Calculated properties

Formula, Space group, Case, Functional, Remark, Result
CS2, Pnma, -, MGGAC, doubtful, electron effective mass 1.72 m_e
TiTaRe₃, Fmm2, at 10 GPa, PET-OMat-S (machine-learned potential), -, volume 15.2 Å³/atom